Calculated properties

* tetragonal Pd5AlI2 [No. 139], two-dimensional crystal, 2 layers thick: PBE work function 4.37 eV
* trigonal SnGe3 [No. 156], (11-20) surface plane, hydrogen-terminated film, 4.2 Å thick: PBEsol distance between the film's outermost nuclei other than H 2.142 Å, shortest distance between two atoms other than H 2.425 Å
* monoclinic Pt4GeSi3 [No. 11]: TPSS (remark: doubtful: it includes the strain energy of another functional's geometry) formation energy -0.59 eV/atom
* monoclinic Zr2SiGe [No. 11]: PBE density of states within about 0.2 eV of the Fermi level 0.260 states/eV per atom